First-principles data

At the r2SCAN+rVV10 level, Ag2SiSe3 (Cmc21) shows a bulk modulus of 47 GPa.

According to r2SCAN, Hf₃Cu₂Ga₃ (Cmcm, #63) has a bulk modulus of 141 GPa.

At the r2SCAN level, Zr4AlC3 (P63/mmc) shows a bulk modulus of 163 GPa.

At the r2SCAN+rVV10 level, Ba₂SbI (R3̄m, #166) shows a bulk modulus of 24 GPa.

According to PBEsol, Pd₆B (C2/c, #15) has a bulk modulus of 193 GPa.

At the PBEsol level, Zr₇Ta₈CrC₁₆ (P1̄, #2) shows a bulk modulus of 284 GPa.

According to r2SCAN, CaAg2Ge2 (I4/mmm) has a bulk modulus of 74 GPa.

According to r2SCAN, MgAl₂As₂ (R3̄m, #166) has a bulk modulus of 68 GPa.

According to r2SCAN+rVV10, NaAsF6 (R-3) has a bulk modulus of 20 GPa.

At the r2SCAN+rVV10 level, Pt₃S₄ (R3̄m, #166) shows a bulk modulus of 68 GPa.

At the r2SCAN+U level, Na₂Ni₃O₅ (C2/m, #12) shows a bulk modulus of 140 GPa.

According to r2SCAN+rVV10, spinel magnesium thioindate has a bulk modulus of 75 GPa.

According to r2SCAN+rVV10, Sb4As2Se3 (P-3m1) has a bulk modulus of 36 GPa.

At the r2SCAN+U+rVV10 level, CaFeO₂ (P4̄2₁m, #113) shows a bulk modulus of 113 GPa.

According to r2SCAN, Nb15PbB16 (Cmm2) has a bulk modulus of 253 GPa.

At the r2SCAN level, CaPd₇ (Fm3̄m, #225) shows a bulk modulus of 146 GPa.

According to r2SCAN+rVV10, Ba3MgSb2O9 (P63/mmc) has a bulk modulus of 116 GPa.

At the r2SCAN+rVV10 level, Ni₃Te₂ (P2₁/m, #11) shows a bulk modulus of 88 GPa.

At the r2SCAN level, CsZn₄(BO₃)₃ (P2/c, #13) shows a bulk modulus of 72 GPa.

At the r2SCAN level, spinel Y₂CdSe₄ shows a bulk modulus of 57 GPa.

At the r2SCAN level, Sc₂CO (R3̄m, #166) shows a bulk modulus of 174 GPa.

According to r2SCAN+rVV10, PbGe₃Te₄ (Pm3̄m, #221) has a bulk modulus of 51 GPa.

At the r2SCAN+rVV10 level, Y₃In₅ (Cmcm, #63) shows a bulk modulus of 66 GPa.

According to r2SCAN, TiNb₄C₄ (I4/m, #87) has a bulk modulus of 233 GPa.

According to r2SCAN+rVV10, BiIn₂Se₄I (Pnma, #62) has a bulk modulus of 23 GPa.

According to r2SCAN, ZnTe (F-43m) has a bulk modulus of 50 GPa. When ZnTe (F-43m) is measured, the bulk modulus is 51 GPa (zincblende).

At the r2SCAN+rVV10 level, Tm₃NiAl₃Si₂ (P6̄2m, #189) shows a bulk modulus of 108 GPa.

According to r2SCAN, Heusler Co₂TiSn (Fm3̄m, #225) has a bulk modulus of 172 GPa.

At the r2SCAN level, EuInN (Cmcm, #63) shows a bulk modulus of 76 GPa.

According to r2SCAN, Li₂₄PtNb₇O₃₂ (R3m, #160) has a bulk modulus of 103 GPa.

At the r2SCAN+rVV10 level, AgHg₂InSe₄ (I4̄, #82) shows a bulk modulus of 52 GPa.

According to r2SCAN, Y₃BiTe₂ (C2/m, #12) has a bulk modulus of 63 GPa.